Computed values

Compound	Symmetry	System	Method	Remark	Result	expt.
Br1 I3 Pd2	No. 20	-	DFT-r2SCAN	-	calculated least direct gap 1.06 eV	-
Ag6 As4 S9	No. 4	temperature: 300	Boltzmann equation in PET-MAD, on a structure that the potential relaxed and DFT didn't	-	mean width of the phonons, as a share of their frequency, at 300 K by the Boltzmann equation in a learned potential 19.24 %	-
O8 Sn1 Zr3	No. 121	(103) face	DFT-r2SCAN	-	surface energy 1.63 J/m²	-
SnAs2S2	R-3m	-	r2SCAN+rVV10	-	energy of formation -0.31 eV per atom	-
wurtzite BeTe	-	-	evGW0	-	calculated band gap 3.53 eV	BeTe (zinc blende, F-43m): band gap 2.8 eV (300 K, indirect, optical reflection)
C3 Hf2 Mg2 N8	No. 166	-	DFT-r2SCAN	or more	electron mass in the heaviest direction 50 mₑ; hole mass in the heaviest direction 50 mₑ	-
S4 Se1 Zn5	No. 82	temperature: 300	DFT-HSE06	-	lattice thermal conductivity along c at 300 K by the Boltzmann equation in HSE06 21.58 W/(m K)	-
Be1 Ni1 O2	No. 43	-	r2SCAN+U	-	largest atomic moment 1.64 μB; magnetisation 0.67 T; lead of parallel spins over the best other order 4 meV per magnetic atom	-
(C2H6)(CH4)(HCl)2(PCl2F)	No. 1	-	r2SCAN+rVV10	-	energy of formation -0.53 eV per atom	-
FeNiB2	Pmc21	double counting: fixed, bands: r2scan, kelvin: 600	r2SCAN+DMFT at 600 K with a fixed double counting	-	resistivity's change with a tenth of the assumed scattering rate 57 %	-
Sb4 Se5 Te1	No. 4	gap: G0W0, wavelength: 365, period: 100, width: 30, height: 150	r2SCAN+rVV10 with the gap of G₀W₀@r2SCAN, with independent particles	-	film's refractive index n at 365 nm 4.01; film's extinction coefficient k at 365 nm 2.37	-
Au4 Ga6 K1	No. 139	(105) face	DFT-r2SCAN	-	surface energy 0.61 J/m²	-